First-principles data

With HSE06, we obtain for monoclinic BiCaO₂Br in P2₁/m, no. 11 a theoretical energy band gap of 4.57 eV.
With GW (G0W0@r²SCAN), we obtain for hexagonal AgCaSb in P6₃mc, no. 186 (start: r²SCAN) a theoretical energy band gap of 0.78 eV.
With HSE06, we obtain for Na3VSeS3 in P21 a theoretical energy band gap of 1.79 eV.
Calculations on K2HfCl6 in Fm-3m with HSE06 yield a theoretical energy band gap of 5.34 eV.
With HSE06, we obtain for LiLuO2 in R-3m a theoretical energy band gap of 6.04 eV.
With r²SCAN+D4, we obtain for trigonal GaTeI in P3̄m1, no. 164 a theoretical energy band gap of 1.13 eV.
With HSE06, we obtain for monoclinic Mo₄K₅O₁₄F in C2/c, no. 15 a theoretical energy band gap of 5.27 eV.
With LDA, we obtain for monoclinic Nb₃AsTeI₅ in Pm, no. 6 a theoretical energy band gap of 0.00 eV.